{"compound": "bare Cu(111) substrate", "system": "ordered monolayer of the thiol C18H38S (R-SH → RS* + ½ H2, R = octadecyl), molecules packed at 4.55 per nm², 1 to a cell", "method": "r2SCAN+rVV10 on rev-vdW-DF2 geometries", "remark": "not checked against measurements", "work function of the surface without the monolayer [eV]": 4.96}
{"compound": "bare Ru(0001) substrate", "system": "ordered monolayer of the alcohol C4H10O (R-OH → RO* + ½ H2, R = butyl), molecules packed at 5.29 per nm², 1 to a cell", "method": "optB88-vdW on rev-vdW-DF2 geometries", "remark": "not checked against measurements; noisy by about 0.05 eV", "work function of the surface without the monolayer [eV]": 5.32}
{"compound": "bare Ag(111) substrate", "system": "ordered monolayer of the thiol C12H10S (R-SH → RS* + ½ H2, R = biphenyl-4-yl), molecules packed at 3.47 per nm², 1 to a cell", "method": "BEEF-vdW on rev-vdW-DF2 geometries", "remark": "not checked against measurements", "work function of the surface without the monolayer [eV]": 4.63}
{"compound": "bare Mo(110) substrate", "system": "ordered monolayer of the alkyne C6H10 (R-C≡CH → RCC* + ½ H2, R = butyl), molecules packed at 3.58 per nm², 1 to a cell", "method": "optB88-vdW on rev-vdW-DF2 geometries", "remark": "not checked against measurements; noisy by about 0.05 eV", "work function of the surface without the monolayer [eV]": 4.85}